Simulation summary

Crystal, Symmetry, Theory, Total DOS at the Fermi energy calculated with SOC [per eV per atom]
Ca4PtAu2, R-3m, r2SCAN, 0.57